First-principles data

With GGA-PBE, we obtain for Sn3Si2GeO12 (P1, no. 1) a density of 3.889 g/cm³, a mean distance to the nearest neighbour of 1.754 Å, a lattice constant a of 5.172 Å, a lattice constant b of 5.916 Å, a lattice constant c of 9.450 Å and a mean distance from Si to its 4 nearest neighbours of 1.644 Å.
Calculations on SnGeSi4O12 (C2, no. 5) with GGA-PBE yield a density of 3.214 g/cm³, a mean distance to the nearest neighbour of 1.657 Å, a lattice constant a of 14.41 Å, a lattice constant b of 4.981 Å, a lattice constant c of 9.121 Å and a β of the conventional cell of 128.5 °.
Calculations on SrCaNbTiO6 (Pmmm) with GGA-PBEsol yield a density of 4.955 g/cm³, a mean distance to the nearest neighbour of 2.125 Å, a lattice constant a of 3.948 Å, a lattice constant b of 5.558 Å, a lattice constant c of 5.566 Å and a mean distance from Sr to its 12 nearest neighbours of 2.792 Å.
Calculations on Hf2Zr3SiCN3 (Imm2, no. 44) with GGA-PBEsol yield a density of 8.963 g/cm³, a mean distance to the nearest neighbour of 2.275 Å, a lattice constant a of 3.275 Å, a lattice constant b of 4.769 Å, a lattice constant c of 16.91 Å and a mean distance from C to its 6 nearest neighbours of 2.313 Å.
With GGA-PBE, we obtain for Ba2ZrTiO6 (Fm-3m, no. 225) a density of 6.006 g/cm³, a mean distance to the nearest neighbour of 2.202 Å, a lattice constant a of 8.261 Å, a mean distance from Zr to its 6 nearest neighbours of 2.123 Å and a mean distance from Ti to its 6 nearest neighbours of 2.008 Å.
Calculations on Al4Ga2PAs2Sb3 (Pm, no. 6) with GGA-PBE yield a density of 4.187 g/cm³, a mean distance to the nearest neighbour of 2.511 Å, a lattice constant a of 5.919 Å, a lattice constant b of 4.207 Å, a lattice constant c of 12.64 Å and a β of the conventional cell of 90.03 °.
Calculations on Pd4Te3SeS4 (P1, no. 1) with GGA-PBEsol yield a density of 6.333 g/cm³, a mean distance to the nearest neighbour of 2.358 Å, a lattice constant a of 5.715 Å, a lattice constant b of 5.883 Å, a lattice constant c of 8.161 Å and a mean distance from Se to its 3 nearest neighbours of 2.403 Å.
Calculations on ScAlNb2O8 (C222, no. 21) with r²SCAN yield a density of 4.340 g/cm³, a mean distance to the nearest neighbour of 1.947 Å, a lattice constant a of 5.469 Å, a lattice constant b of 9.847 Å, a lattice constant c of 5.481 Å and a mean distance from Al to its 6 nearest neighbours of 1.953 Å.
With DFT-LDA, we obtain for Ge9SnSi2 (Cm) a density of 5.089 g/cm³, a mean distance to the nearest neighbour of 2.414 Å, a lattice constant a of 6.919 Å, a lattice constant b of 11.99 Å, a lattice constant c of 6.913 Å and a β of the conventional cell of 109.5 °.
With r²SCAN, we obtain for Al2InB3Sb3As3 (Cm, no. 8) a density of 5.037 g/cm³, a mean distance to the nearest neighbour of 2.298 Å, a lattice constant a of 6.760 Å, a lattice constant b of 11.75 Å, a lattice constant c of 6.935 Å and a β of the conventional cell of 108.7 °.
Calculations on MgSnCdZnO4 (Pmmm) with GGA-PBEsol yield a density of 6.468 g/cm³, a mean distance to the nearest neighbour of 2.307 Å, a lattice constant a of 4.614 Å, a lattice constant b of 4.623 Å, a lattice constant c of 4.632 Å and a mean distance from Mg to its 6 nearest neighbours of 2.311 Å.
With GGA-PBEsol, we obtain for Al6AsP2Sb3 (P31m, no. 157) a density of 3.669 g/cm³, a mean distance to the nearest neighbour of 2.466 Å, a lattice constant a of 7.139 Å, a lattice constant c of 6.810 Å, a mean distance from As to its 4 nearest neighbours of 2.523 Å and a mean distance from P to its 4 nearest neighbours of 2.431 Å.